formula & system & functional & remark & log10 of the site-normalised net rate (s⁻¹) at 250 °C, parallel reactions not considered & log10 of the site-normalised net rate (s⁻¹) at 400 °C, parallel reactions not considered & log10 of the site-normalised net rate (s⁻¹) at 550 °C, parallel reactions not considered \\
\hline
bare W(110) surface & reaction [C4H10O3P]H* + MoF6 → [C4H10O3P]MoF5* + HF at a full inhibitor layer of butylphosphonic acid (bound by BuPO3H2 → PC4H10O3* + ½ H2; 5.4 per nm²), 1.48 nm² periodic slab, gas held at 10 Pa & transition-state theory on optB88-vdW//r2SCAN+rVV10 & not checked against measurements; an unconfirmed saddle; each molecule is taken to wait as the bound ion; its electronic state is in doubt; the adsorbed precursor is ionized, so this holds only at about one per cell; the separated products may be too high; with estimated vibrations & 1.5 & 3.7 & 4.1 \\